Simulation summary

C1 Si1 W2 in R-3m, external pressure of 1.5 GPa by r²SCAN → dilatation ΔV/V -0.552 %
S1 Sn1 Te1 in P6_3mc by PBE+D3(BJ) (remark: doubtful: it relaxed to a cell whose proportions differ from the given one's by over 8%) → V/N 25.4 A^3/atom